According to r²SCAN, Ti2Nb2CrN5 (R-3m, no. 166) (R-3m order with 14% unlike pairs) has a heat of formation of -1.37 eV per atom.
At the GGA-PBEsol level, Ta2W3Ti2 (R-3m) shows a heat of formation of -0.01 eV per atom.
According to GGA-PBEsol, La2PbHfO6 (R3, no. 146) has a heat of formation of -3.05 eV per atom.
At the r²SCAN level, Hf3ZrN4O2 (Amm2, no. 38) shows a heat of formation of -2.50 eV per atom.
According to rev-vdW-DF2, SnGeO3 (P2_1/m, no. 11) (remark: doubtful: it relaxed to a cell whose proportions differ from the given one's by over 8%) has a heat of formation of -1.56 eV per atom.
At the r²SCAN level, Hf2Ir2Co2InSn (P-4m2) shows a heat of formation of -0.54 eV per atom.
Experimentally, Fe2TiO4 (Fd-3m) has a formation enthalpy of -1515 kJ/mol (298 K). At the r2SCAN+rVV10 level, normal spinel iron orthotitanate (remark: doubtful: it includes the strain energy of another functional's geometry) shows a heat of formation of -2.23 eV per atom.
At the rVV10 level, InGaSeTe (R3m, no. 160) shows a heat of formation of -0.38 eV per atom.
According to HSE, Ti3In (Cmcm, no. 63) has a heat of formation of -0.15 eV per atom.
At the r2SCAN+D3(BJ) level, ReMo2S3Se3 (P3m1) shows a heat of formation of -0.68 eV per atom.
At the GGA-PBEsol level, LaScOTe2 (P4/nmm) shows a heat of formation of -2.09 eV per atom.
At the vdW-DF2 level, NaAlSiS4 (I-4, no. 82) shows a heat of formation of -1.19 eV per atom.
According to mBEEF, Ba2FePtO6 (Fm-3m, no. 225) (remark: doubtful: it includes the strain energy of another functional's geometry) has a heat of formation of -1.93 eV per atom.
At the HSE level, CsMgAlP2 (C2/m) shows a heat of formation of -0.69 eV per atom.
At the TPSS level, MgHf2B6 (P6/mmm, no. 191) shows a heat of formation of -0.73 eV per atom.
According to GGA-PBEsol, Fe5MnPt6 (Immm, no. 71) (remark: not the ground state) has a heat of formation of -0.20 eV per atom.
As measured, CuInTe2 (I-42d) has a formation enthalpy of -107.1 kJ/mol. At the SevenNet-0 (machine-learned potential) level, CuInTe2 (copper indium telluride) (I-42d, no. 122) shows a heat of formation of -0.30 eV per atom.
At the rMS-RPBEl level, Ti3Co2Cu (P4/mmm, no. 123) (remark: doubtful: it includes the strain energy of another functional's geometry) shows a heat of formation of -0.28 eV per atom.
At the PET-OMat-S (machine-learned potential) level, TaTi3C2Si2 (Pmm2, no. 25) shows a heat of formation of -0.32 eV per atom.
According to vdW-DF2, LaFe3Ge2 (P63/mmc) (spins ferromagnetic) has a heat of formation of -0.28 eV per atom.
According to HSE, Pt2NiPdS8 (P-1, no. 2) (remark: doubtful: it includes the strain energy of another functional's geometry) has a heat of formation of -0.31 eV per atom.
According to GGA-PBEsol, B2 neptunium monotelluride has a heat of formation of -0.30 eV per atom.
According to r²SCAN, Sc5RhPd4 (P4/mmm, no. 123) has a heat of formation of -0.96 eV per atom.
According to rMS-RPBEl, Pb3YTe4 (Cmmm) has a heat of formation of -0.59 eV per atom.
At the HSE level, ScPd2Ga4 (R-3m, no. 166) shows a heat of formation of -0.72 eV per atom.
According to LDA, CaAs (P-62m, no. 189) has a heat of formation of -1.14 eV per atom.
When CIN (R3m) is measured, the formation enthalpy is 166.1 kJ/mol (298.15 K). At the PET-MAD-S 1.6+D3(BJ) (machine-learned potential) level, CIN (R3m, no. 160) shows a heat of formation of 0.42 eV per atom.
According to SevenNet-0 (machine-learned potential), MgGeTl2In2O8 (Cm) has a heat of formation of -1.38 eV per atom.
According to PET-OMat-S (machine-learned potential), CrCoGe (P6_3/mmc, no. 194) has a heat of formation of -0.10 eV per atom.
According to GGA-PBEsol, SrCu2GeS4 (P3_221, no. 154) has a heat of formation of -0.84 eV per atom.
At the HSE06+D3(BJ) level, TiTa2S2Se4 (P3m1) (remark: doubtful: it includes the strain energy of another functional's geometry) shows a heat of formation of -1.05 eV per atom.
According to GGA-PBEsol, Zn2Pb2SSe2Te (Amm2, no. 38) has a heat of formation of -0.36 eV per atom.